Computed values

Task: estimate the HSE06-D3(BJ)//r2SCAN+rVV10 with a ωB97M-V cluster correction result for the etch step (*Ge)(*Si)SiCl2 + Cl(g) → (*Si)SiCl3 + *Ge• (Cl• breaking the Si-Ge back bond, from the Si side; once the site has reacted with 1 Cl2; Ge in place of one of the site's Si neighbours) on Si(100)(2×1)-Cl, one Cl atop each dimer atom (surface unit cell of 1.18 nm²) (remark: not checked against measurements; includes the strain of a crowded layer; without the halogen atom's spin-orbit coupling).
Answer: adsorption energy of the reactant in the initial state, negative when bound -0.20 eV and reaction energy ΔEr from the isolated reactants to the product -2.73 eV